clean NiAl(110), Mg atom (bonded to 5 C, and to 2 Ni and Al of the surface) of intact adsorbed MgCp2, coverage 1.08 per nm² by PBEsol ΔSCF on r²SCAN+rVV10 geometries (remark: not checked against measurements; partly dissociated, with a bond stretched by over 18%) => core-level Mg 2p3/2 binding-energy shift (relative to Mg bonded to 10 C in gaseous MgCp2, after adding the adsorbate-free surface's work function) -1.43 eV